{"formula": "Ag₂Au₂BaSe₈Sn₂Sr", "sg": "P2", "case": "-1% (001) biaxial strain", "xc": "HSE06 hybrid DFT", "theoretical band gap Eg [eV]": 1.31}